{"formula": "AlN", "case": "N-site Se, q = 0, S = 1/2, approximate Cs symmetry", "xc": "DD-PBE0 on HSE06 geometries", "net unpaired spin on all aluminum atoms combined [electrons]": 0.64, "net unpaired spin on all nitrogen atoms combined [electrons]": 0.36, "net unpaired spin on all selenium atoms combined [electrons]": 0.00}
{"formula": "corundum (Al2O3)", "case": "complex of O-site N and Al-site Ge, charge state +1, total spin 1/2, approximate point group C1", "xc": "PBEsol on HSE06 geometries", "net unpaired spin on all aluminum atoms combined [electrons]": 0.03, "net unpaired spin on all germanium atoms combined [electrons]": 0.00, "net unpaired spin on all nitrogen atoms combined [electrons]": 0.72, "net unpaired spin on all oxygen atoms combined [electrons]": 0.26}
{"formula": "zircon-type HfSiO4", "case": "complex of O-site F and Si-site Al, q = -1, S = 1/2, approximate Cs symmetry", "xc": "PBEsol on HSE06 geometries", "remark": "this charge is never the stable one", "net unpaired spin on all aluminum atoms combined [electrons]": 0.00, "net unpaired spin on all fluorine atoms combined [electrons]": 0.03, "net unpaired spin on all hafnium atoms combined [electrons]": 0.70, "net unpaired spin on all oxygen atoms combined [electrons]": 0.23, "net unpaired spin on all silicon atoms combined [electrons]": 0.04}
{"formula": "β-Ga2O3", "sg": "C2/m", "case": "Al on Ga's site next to Ti on Ga's site, charge 0, spin 1/2, on the Ga site with 6 O at a mean 2.00 Å and the Ga site with 6 O at a mean 2.00 Å, about C1 symmetry", "xc": "PBEsol on HSE06 geometries", "net unpaired spin on all aluminum atoms combined [electrons]": 0.01, "net unpaired spin on all gallium atoms combined [electrons]": 0.12, "net unpaired spin on all oxygen atoms combined [electrons]": 0.20, "net unpaired spin on all titanium atoms combined [electrons]": 0.68}
{"formula": "monoclinic HfO2", "sg": "P2_1/c, #14", "case": "complex of Cu at an interstitial site and Hf-site Al, charge state +1, total spin 1/2, approximate point group C1", "xc": "DD-PBE0 on HSE06 geometries", "net unpaired spin on all aluminum atoms combined [electrons]": 0.00, "net unpaired spin on all copper atoms combined [electrons]": 0.65, "net unpaired spin on all hafnium atoms combined [electrons]": -0.01, "net unpaired spin on all oxygen atoms combined [electrons]": 0.35}
{"formula": "diamond (C)", "case": "Al–vacancy pair, q = 0, S = 1/2, approximate Cs symmetry", "xc": "HSE06", "net unpaired spin on all aluminum atoms combined [electrons]": 0.02, "net unpaired spin on all carbon atoms combined [electrons]": 0.98}
{"formula": "GaN", "case": "complex of Ga-site Ca and Ga-site Al, +1 charge state, S = 1, near-C1 symmetry", "xc": "HSE06", "net unpaired spin on all aluminum atoms combined [electrons]": 0.00, "net unpaired spin on all calcium atoms combined [electrons]": 0.09, "net unpaired spin on all gallium atoms combined [electrons]": -0.05, "net unpaired spin on all nitrogen atoms combined [electrons]": 1.96}
{"formula": "3C-SiC", "case": "complex of Si-site B and Si-site Al, 3C phase, -1 charge state, spin-1/2 state, near-Cs symmetry", "xc": "PBEsol on HSE06 geometries", "net unpaired spin on all aluminum atoms combined [electrons]": 0.05, "net unpaired spin on all boron atoms combined [electrons]": 0.02, "net unpaired spin on all carbon atoms combined [electrons]": 0.86, "net unpaired spin on all silicon atoms combined [electrons]": 0.07}